DFT results

titanium dioxide, diffusion of interstitial phosphorus, rutile, 5+ charge state by CCSD(T) embedded in RPA+ (remark: In r2SCAN a form with the displaced host atom further from the guest, or the host further rearranged, lies up to 0.5 eV below the lowest compact form; this method missed its lab check) -> migration barrier (along [0 0 1]) 0.54 eV
gallium oxide, diffusion of gallium-site zirconium via gallium vacancies, β-phase, 2- charge state by DFT (r2SCAN) (remark: r2SCAN's barrier changed by -0.36 eV from the smaller supercell to the larger, so it may not be converged in the cell's size; this method missed its lab check) -> migration barrier (along [0 1 0]) 2.12 eV
BaYCuTe3 in Cmcm, migration of the copper vacancy, ion charge: 1, path: the easiest by r²SCAN+rVV10 on a learned potential's paths -> migration barrier 1.39 eV
IGZO in P2/m, diffusion of interstitial boron, ordered crystalline, 3+ charge state by hybrid DFT (HSE06) -> migration barrier (along [0 1 0]) 1.29 eV
calcium fluoride in Fm-3m, diffusion of interstitial cobalt, fluorite-type, 1+ charge state, unpaired electrons: 2 by hybrid DFT (HSE06) -> migration barrier (in all three dimensions) 1.81 eV
strontium pyroantimonate weberite, diffusion of interstitial strontium, ion charge: 2, path: the easiest by HSE06 on a learned potential's paths -> migration barrier 0.20 eV
boron arsenide, diffusion of interstitial iron, zinc-blende, neutral charge state, unpaired electrons: 2 by DFT (r2SCAN) (remark: this method missed its lab check) -> migration barrier (in all three dimensions) 2.07 eV
zinc sulfide in F-43m, diffusion of interstitial manganese, zinc-blende, 2+ charge state, unpaired electrons: 5 by DFT (r2SCAN) -> migration barrier (in all three dimensions) 0.82 eV
niobium, diffusion of niobium-site tungsten via niobium vacancies by DFT (r2SCAN) -> migration barrier (in all three dimensions) 1.38 eV, top of the highest hop in which the guest moves 1.38 eV, activation energy of diffusion 4.11 eV, vacancy formation energy 2.82 eV, solute-vacancy binding energy (positive if they attract) 0.09 eV; vs measured: Nb (Im-3m): activation energy of diffusion 6.76 eV (for W)
potassium bromide, migration of the potassium vacancy, rock-salt, 1- charge state by RPA+ on HSE06's orbitals -> migration barrier (one hop, over the shortest distance, 4.67 Å) 0.68 eV
Y3ScO6 in Ia-3, diffusion of interstitial yttrium, ion charge: 3, path: the easiest by r²SCAN on a learned potential's paths -> migration barrier 1.54 eV
GaSb in F-43m, Hf migration by the interstitial mechanism, zinc-blende, charge +1, unpaired electrons: 3 by hybrid DFT (HSE06) (remark: If the spin changes on the way, to 1 unpaired electrons, the barrier in r2SCAN could be as low as 1.19 eV) -> migration barrier (in all three dimensions) 1.68 eV